compound; case; method; remark; isotropic component of the ¹⁷O hyperfine tensor [MHz]; smallest-magnitude principal component of the oxygen-17 hyperfine interaction [MHz]; intermediate-magnitude principal value of the ¹⁷O hyperfine tensor [MHz]; oxygen-17 principal hyperfine parameter A of largest magnitude [MHz]
non-crystalline InGaZnO4 formed by cooling at 270 kelvin per picosecond; "O atom (neighbours Zn at 1.94 Å (which has 4 O), Zn at 1.94 Å (4 O), Zn at 2.02 Å (4 O), In at 2.22 Å (4 O); 2.97 Å from the defect) at an O vacancy (charge +1; the missing O was bonded to 1 In and 3 Zn; nearest metals In at 1.8 Å, Zn at 2.2 Å, Zn at 2.4 Å, Zn at 2.5 Å and Ga at 3.5 Å)"; LAK on r2SCAN geometries; "not checked against measurements; a learned potential made the glass; it may ionize in a larger cell; this form is never the stable one in HSE06"; -95.0; -79.0; -79.0; -126
In-Ga-Zn oxide (amorphous, 1:3:2 metal atomic ratio); "O atom (neighbours Zn at 1.94 Å (which has 4 O), In at 2.07 Å (5 O), Zn at 2.07 Å (5 O), In at 2.12 Å (5 O); 2.98 Å from the defect) at an O vacancy (charge +1; the missing O was bonded to 1 In and 2 Zn; nearest metals In at 2.0 Å, Zn at 2.0 Å, Zn at 2.5 Å, In at 3.4 Å and In at 3.4 Å)"; r2SCAN; "not checked against measurements; a learned potential made the glass; this form is never the stable one in HSE06"; -53.7; -43.4; -43.6; -74.3